Computed values

compound & symmetry & case & method & remark & result \\
\hline
(1 1 0) tetragonal Ti$_{2}$Pd$_{2}$GaBi surface & I$\bar{4}$2d, No. 122 & slab thickness = 4.3 Å & DFT-PBEsol & doubtful: the gap is so narrow that the bands may be crossed or inverted & computed energy gap 0.06 eV \\
cubic InTe & Fm$\bar{3}$m, No. 225 & antimony substitutional on indium, doped with 3.7% antimony & HSE12s & doubtful: the k-mesh, or the interpolation on it, may be too coarse & D(E) averaged from about 0.4 eV below to about 0.4 eV above E$_{F}$ 0.435 states/eV per atom \\